Calculated properties

| Crystal | Symmetry | Method | Remark | Formation energy per atom [eV/atom] |
|---|---|---|---|---|
| IrCoAl2 | Fm-3m | RPA@r²SCAN | - | -0.76 |
| Na3RbAg2Bi2 | Pm, No. 6 | PET-OMat-S (machine-learned potential) | - | -0.26 |
| HgZn3SeTe3 | Pmm2, No. 25 | HSE06 | - | -0.57 |
| LiTaIrAl | F-43m | PET-OMat-S (machine-learned potential) | - | -0.69 |
| NaRhF6 | R-3 | mBEEF | - | -2.01 |
| TaNbCrRu | P4mm | MACE-MPA-0 (machine-learned potential) | - | -0.23 |
| Zn3Al | P6_3/mmc, No. 194 | HSE06 | doubtful: it includes the strain energy of another functional's geometry | 0.08 |
| Ba2Ca2BiTe2Br | I4/mmm | AM05 | - | -1.48 |
| Na3InI2Cl4 | P-1, No. 2 | r²SCAN | - | -1.60 |
| CsYSe2 | R-3m, No. 166 | LDA | doubtful: it includes the strain energy of another functional's geometry | -1.78 |
| Ga3AlN2P2 | Cm, No. 8 | PET-OMat-S+D3(BJ) (machine-learned potential) | - | -0.44 |
| Ti2GeC | R-3m, No. 166 | SevenNet-0 (machine-learned potential) | - | -0.88 |